r²SCAN+D4 predicts that SbHCl2 in #62 has a magnetic moment of 0.00 μB/atom.